DFT results

- NiU₂O₆ (space group P321, #150): r²SCAN+U fully spin-polarised energy range at the top of the valence band 0.10 eV, E_CBM(opposite spin) − E_CBM 0.01 eV
- Li₂Ga₂Se₃S (space group C2, #5): r2SCAN hole effective mass at 12° from the a axis 0.41 m_0, m*h,b 1.2 m_0, hole effective mass at 12° from the normal to the ab plane 2.2 m_0
- HfTaC₂ (space group P4/mmm, #123): r2SCAN (remark: metallic, and in good metals electrons carry most of the heat) K/G 1.32, longitudinal acoustic velocity 6.58 km/s, transverse speed of sound 4.04 km/s, average acoustic velocity 4.46 km/s, θD 584 K, lower limit of lattice thermal conductivity 1.6 W/(m·K)
- LaMgGe₂ (space group I4₁/amd, #141): r2SCAN average atomic basin volume of lanthanum from Bader analysis 24.1 Å^3, average atomic basin volume of magnesium from Bader analysis 9.3 Å^3, average atomic basin volume of germanium from Bader analysis 29.1 Å^3
- C₁₂H₁₀Cl₃N₂Sb (space group P1̄, #2): r²SCAN+rVV10 energy above the convex hull 225 meV per atom, atomization energy per atom 4.87 eV atom⁻¹, theoretical density 2.05 g/cm^3, ΔHf (incl. SOC) -0.151 eV atom⁻¹
- LaAgTeSe (space group P2₁/c, #14): r²SCAN+rVV10 C44 35.9 GPa, C55 26.1 GPa, C66 29.0 GPa, C15 1.2 GPa, C25 6.6 GPa, C35 -3.3 GPa
- ZrRe2 (space group P63/mmc): r2SCAN imaginary part of the interband dielectric function at 3 eV 21, imaginary part of the interband dielectric function at 5 eV 12
- Dy₃Se₄ (space group I4̄3d, #220): r2SCAN formation enthalpy -2.06 eV atom⁻¹
- KMgScCl6 (space group P-31c): r²SCAN+rVV10 EFG Vzz (K) -0.74 ×10²¹ V/m², K quadrupolar asymmetry parameter ηQ 0.00, magnitude of CQ(K) 1.07 MHz, highest-frequency K NQR line 0.537 MHz, EFG Vzz (Mg) -0.021 ×10²¹ V/m², Mg quadrupolar asymmetry parameter ηQ 0.00
- Sc₅Te₆ (space group C2/m, #12): r²SCAN+rVV10 Bader partial charge averaged over Sc sites 1.59 e, Bader partial charge averaged over Te sites -1.32 e
- Ba₄Ta₂O₉ (space group C2/c, #15): r2SCAN energy spacing of the two uppermost valence bands 0.01 eV
- MnNi4Pt5 (space group Pmmm): r2SCAN magnetization 0.059 T, spin polarization at the Fermi level -62 %
- Fe₂Pd₈In (space group C2/m, #12): r2SCAN relative change in magnetic moment per unit volumetric strain, (dM/M)/(dV/V) 0.23, bulk modulus (K) 168 GPa
- Dy3NS3 (space group Pnma): r²SCAN shifted to the HSE06 gap refractive index along the a axis at 589 nm 2.67, refractive index nb at 589 nm 2.68, RI at 589 nm (along c) 2.66
- K4WO5 (space group P-1): r2SCAN average atomic basin volume of potassium from Bader analysis 19.8 Å^3, average atomic basin volume of tungsten from Bader analysis 10.4 Å^3, average atomic basin volume of oxygen from Bader analysis 17.5 Å^3
- SrTi₂Nb₂O₆ (space group P4/mmm, #123): r²SCAN+U C11 408 GPa, C12 108 GPa, C13 104 GPa, C33 318 GPa, C44 74.5 GPa, C66 115 GPa